Simulation summary

## NBrO3 [P212121]
rev-vdW-DF2 results
binding energy of chains: 67 meV/Å

## Os2CaO6 [P42/mnm]
DFT-HSE06 results
calculated least direct gap: 1.72 eV
calculated band gap with spin-orbit coupling: 1.35 eV